Simulation summary

Fe₃SbO₆ (No. 147)
functional: r2SCAN+U+rVV10
ΔHf: -1.43 eV atom⁻¹

strontium telluride (No. 129)
functional: r2SCAN+rVV10
ΔHf: -1.80 eV atom⁻¹

TlRuO₄ (No. 14)
functional: HSE06
ΔHf: -0.74 eV atom⁻¹

AuCAs (No. 2)
functional: r2SCAN+rVV10
ΔHf: 0.08 eV atom⁻¹

In₇Si₂ (No. 64)
functional: r2SCAN
ΔHf: 0.04 eV atom⁻¹

GeTeSe₄ (No. 11)
functional: r2SCAN+rVV10
ΔHf: -0.13 eV atom⁻¹

K3Mn5Al2Ge2O18 (P1)
functional: r2SCAN+rVV10
ΔHf: -2.27 eV atom⁻¹

MnSc₂HfSe₆ (No. 12)
functional: r2SCAN+rVV10
ΔHf: -1.61 eV atom⁻¹

GaSnTaS₅ (No. 147), spin polarization neglected
functional: r2SCAN+rVV10
ΔHf: -0.82 eV atom⁻¹

WIr₃Si₄ (No. 11)
functional: r2SCAN
ΔHf: -0.57 eV atom⁻¹

K₄Mg₂OsTaO₆F₆ (No. 129)
functional: r2SCAN+rVV10
ΔHf: -2.92 eV atom⁻¹

Fe₄Ir (No. 139)
functional: r2SCAN
ΔHf: -0.12 eV atom⁻¹

wurtzite ZnO (P63mc), no spin
functional: r2SCAN
ΔHf: -1.64 eV atom⁻¹
experiment: ZnO (zincite, P63mc): formation enthalpy = -348 kJ/mol (298 K)

NaTiVN3 (Pc)
functional: r2SCAN
ΔHf: -1.24 eV atom⁻¹

CuPt-type InGaP₂
functional: r2SCAN
ΔHf: -0.41 eV atom⁻¹

NiFe2SiO6 (P-1)
functional: r2SCAN+U
ΔHf: -2.01 eV atom⁻¹

Ti₅Mn₄ (No. 164)
functional: r2SCAN
ΔHf: -0.10 eV atom⁻¹

Li2IrTeSe5 (P21/m)
functional: r2SCAN
ΔHf: -0.61 eV atom⁻¹

Mg₅CrAs₄ (No. 164)
functional: r2SCAN+rVV10
ΔHf: -0.64 eV atom⁻¹

CaAg₂VO₄ (No. 2)
functional: r2SCAN+U
ΔHf: -2.02 eV atom⁻¹

Ni₂Al₂Si (No. 156)
functional: r2SCAN
ΔHf: -0.60 eV atom⁻¹

BaYZrPdAu (No. 12)
functional: r2SCAN
ΔHf: -0.40 eV atom⁻¹

Cu₂MnTiO₆ (No. 10)
functional: r2SCAN+U
ΔHf: -1.82 eV atom⁻¹

Na₄CdO₃ (No. 9)
functional: r2SCAN+rVV10
ΔHf: -1.35 eV atom⁻¹

Sc₂VN₃ (No. 12)
functional: r2SCAN
ΔHf: -1.86 eV atom⁻¹

CuIr2O6 (C2/m)
functional: r2SCAN+U+rVV10
ΔHf: -0.76 eV atom⁻¹

MgGa₂TiO₆ (No. 164)
functional: r2SCAN
ΔHf: -2.52 eV atom⁻¹

K₉SrMo₅TcO₂₄ (No. 1)
functional: HSE06
ΔHf: -2.10 eV atom⁻¹

Cu₂ZnAs₂ (No. 113)
functional: r2SCAN+rVV10
ΔHf: -0.01 eV atom⁻¹

Th3SbAs3 (P-4)
functional: r2SCAN+rVV10
ΔHf: -1.43 eV atom⁻¹

Li₄IrO₄ (No. 13)
functional: r2SCAN
ΔHf: -1.59 eV atom⁻¹

Ga3Ge2 (Cmce)
functional: r2SCAN
ΔHf: 0.07 eV atom⁻¹